Calculated properties

[r2SCAN+rVV10] La2YBi2 (P4/mbm): principal component of the electric field gradient at the bismuth site = -5.38 ×10²¹ V/m², (Vxx − Vyy)/Vzz at the Bi site = 0.19, modulus of the bismuth nuclear quadrupole coupling e²Qq/h = 54.9 MHz, max. NQR freq. (Bi) = 9.12 MHz